NaYP2Se6 [P-1]; r2SCAN+rVV10; convex hull distance ΔE_hull 0.0 meV atom⁻¹; E_coh per atom 3.78 eV per atom; density ρ 4.30 g/cc
La3SnN2 [Pmmn]; r2SCAN+rVV10; bulk modulus 57 GPa
Zn₃In₅ [P1̄]; r²SCAN; Bader volume averaged over Zn sites 18.6 Å^3; Bader volume averaged over In sites 25.3 Å^3
SrHfPt₂ [P4/mmm]; r²SCAN; Bader volume averaged over Sr sites 18.3 Å^3; Bader volume averaged over Hf sites 12.6 Å^3; Bader volume averaged over Pt sites 27.4 Å^3
ScNbPt2Sn2 [Pmn21]; r²SCAN; electron effective mass m* 0.78 m_0
Na5CaH7 [Cmcm]; r2SCAN shifted to the HSE06 gap; RI (long-wavelength limit) 1.70; electronic part of the relative permittivity (εel) 2.87; 589 nm refractive index 1.75; Δn (long-wavelength limit) 0.010; optical birefringence at 589 nm 0.008; constringence 20
Rb3AgMn2Br8 [P-3m1]; r2SCAN+U+rVV10; per-atom electron population of the occupied Rb(4p) states 6.0; VBM-referenced center of mass of the occupied Rb 4p partial DOS -10.22 eV; per-atom electron population of the occupied Ag(4d) states 9.9; VBM-referenced center of mass of the occupied Ag 4d partial DOS -2.33 eV; per-atom electron population of the occupied Mn(3d) states 5.2; VBM-referenced center of mass of the occupied Mn 3d partial DOS -3.33 eV
Na₂ZnCoF₇ [Imma]; HSE06; computed minimum direct band gap 3.38 eV
Fe₂NbTe₃ [P2₁/m]; r2SCAN+rVV10; magnetic moment 0.8 μ_B/atom
RuRh5Ga6 [Immm]; r²SCAN; interband ε2 at 0.5 eV 20; interband ε2 at 0.75 eV 17; interband ε2 at 1 eV 20; interband ε2 at 1.25 eV 22; interband ε2 at 1.5 eV 19; interband ε2 at 2 eV 18
Sc₂Zr₃Sb₃ [P6₃/mcm], 121Sb Mössbauer parameters; r²SCAN; Sb isomer shift δ (vs. InSb) 1.97 mm/s; eQV_zz(Sb) -4.69 mm/s; EFG tensor eigenvalue Vzz for Sb 10.7 ×10²¹ V/m²; η of the EFG at Sb 0.73
Sr₃Ni₂ [Cmmm]; r²SCAN; per-atom electron population of the occupied Ni(3d) states 9.1; occupied Ni 3d band centre relative to EF -1.52 eV